bare Cu(111) versus amorphous SiO2 with 4.1 OH per nm², initial uptake of HfCl4 after the inhibitor 1,2,4-triazole (100 Pa; a full layer wherever it stays), precursor at 10 Pa; transition-state theory on rev-vdW-DF2//r2SCAN+rVV10 (no better than guessing on published processes) (remark: this method missed its lab check on sticking probabilities; first steps on ideal surfaces, not a film's selectivity; one patch of a glass that a learned potential made; the limits are for a further step that takes 1 s or no time; the slab has a lower form; this approach missed its lab check on selectivity; uptake on Cu(111) is rough); lower bound on log10 of the ratio of uptake rates, Cu(111) to SiO2, at 250 °C: -0.7; lower bound on log10 of the ratio of uptake rates, Cu(111) to SiO2, at 350 °C: -2.5; upper limit of log10(R_Cu(111)/R_SiO2) for uptake at 250 °C: 0.4; upper limit of log10(R_Cu(111)/R_SiO2) for uptake at 350 °C: 1.0